Computed values

AlMg2AgTe4 [#121], neutral Te vacancy
functional: r²SCAN+rVV10
net magnetic moment of the vacancy supercell relative to the pristine supercell: 0.00 Bohr magnetons